* ZrCuGa2 in P4/mmm: r²SCAN reflectivity (450 nm) 52 %, reflectivity (550 nm) 49 %, reflectivity (633 nm) 45 %, reflectivity (650 nm) 45 %
* Y2CO in R-3m: r²SCAN reflectivity (450 nm) 27 %, reflectivity (550 nm) 29 %, reflectivity (633 nm) 29 %, reflectivity (650 nm) 29 %
* Ca2CuGe6 in Amm2: r²SCAN reflectivity (450 nm) 57 %, reflectivity (550 nm) 62 %, reflectivity (633 nm) 63 %, reflectivity (650 nm) 64 %
* CaIr2B2 in Fddd: r²SCAN reflectivity (450 nm) 43 %, reflectivity (550 nm) 41 %, reflectivity (633 nm) 41 %, reflectivity (650 nm) 41 %
* Nb2Ni2Au in P4/mbm: r²SCAN reflectivity (450 nm) 56 %, reflectivity (550 nm) 55 %, reflectivity (633 nm) 53 %, reflectivity (650 nm) 54 %
* La2PtCuSi4 in Amm2: r²SCAN reflectivity (450 nm) 47 %, reflectivity (550 nm) 51 %, reflectivity (633 nm) 52 %, reflectivity (650 nm) 53 %
* Mg2RuGe in P63/mmc: r²SCAN reflectivity (450 nm) 41 %, reflectivity (550 nm) 48 %, reflectivity (633 nm) 51 %, reflectivity (650 nm) 52 %
* LaGaAl in Pnma: r²SCAN reflectivity (450 nm) 57 %, reflectivity (550 nm) 54 %, reflectivity (633 nm) 54 %, reflectivity (650 nm) 55 %
* SrPdSn3 in I4mm: r²SCAN reflectivity (450 nm) 58 %, reflectivity (550 nm) 57 %, reflectivity (633 nm) 56 %, reflectivity (650 nm) 56 %
* Mg2TiIr3 in Cmmm: r²SCAN reflectivity (450 nm) 50 %, reflectivity (550 nm) 49 %, reflectivity (633 nm) 53 %, reflectivity (650 nm) 54 %
* ScZrSe3 in C2/m: r²SCAN reflectivity (450 nm) 34 %, reflectivity (550 nm) 29 %, reflectivity (633 nm) 22 %, reflectivity (650 nm) 21 %
* ZrTi2Ru in P4/mmm: r²SCAN reflectivity (450 nm) 58 %, reflectivity (550 nm) 54 %, reflectivity (633 nm) 59 %, reflectivity (650 nm) 59 %
* Ta2PtSe6 in C2/m: r2SCAN+rVV10 reflectivity (450 nm) 35 %, reflectivity (550 nm) 34 %, reflectivity (633 nm) 34 %, reflectivity (650 nm) 34 %
* Sr3Rh2Zn4 in C2/m: r²SCAN reflectivity (450 nm) 57 %, reflectivity (550 nm) 55 %, reflectivity (633 nm) 54 %, reflectivity (650 nm) 55 %
* Hf4Pd15In in P4/mmm: r²SCAN reflectivity (450 nm) 63 %, reflectivity (550 nm) 61 %, reflectivity (633 nm) 57 %, reflectivity (650 nm) 57 %
* RuIrB2 in P-6m2: r²SCAN reflectivity (450 nm) 39 %, reflectivity (550 nm) 44 %, reflectivity (633 nm) 45 %, reflectivity (650 nm) 45 %
* Ca2Co2Ir3B4 in Fmmm: r²SCAN reflectivity (450 nm) 47 %, reflectivity (550 nm) 48 %, reflectivity (633 nm) 48 %, reflectivity (650 nm) 49 %
* Co2PdSe6 in C2/m: r2SCAN+rVV10 reflectivity (450 nm) 53 %, reflectivity (550 nm) 51 %, reflectivity (633 nm) 49 %, reflectivity (650 nm) 49 %
* YRh2Sb in P21/m: r²SCAN reflectivity (450 nm) 44 %, reflectivity (550 nm) 46 %, reflectivity (633 nm) 47 %, reflectivity (650 nm) 47 %
* SrTiRhP2 in I-4m2: r²SCAN reflectivity (450 nm) 39 %, reflectivity (550 nm) 42 %, reflectivity (633 nm) 35 %, reflectivity (650 nm) 33 %
* ScTiCu4ZnGa in P4/mmm: r²SCAN reflectivity (450 nm) 38 %, reflectivity (550 nm) 40 %, reflectivity (633 nm) 46 %, reflectivity (650 nm) 48 %
* Mn6Ga2CN in Fm-3m: r²SCAN reflectivity (450 nm) 48 %, reflectivity (550 nm) 53 %, reflectivity (633 nm) 51 %, reflectivity (650 nm) 50 %
* BaIrB in Cmce: r²SCAN reflectivity (450 nm) 45 %, reflectivity (550 nm) 45 %, reflectivity (633 nm) 42 %, reflectivity (650 nm) 42 %
* CoTe2I in P-1: r2SCAN+rVV10 reflectivity (450 nm) 43 %, reflectivity (550 nm) 48 %, reflectivity (633 nm) 48 %, reflectivity (650 nm) 48 %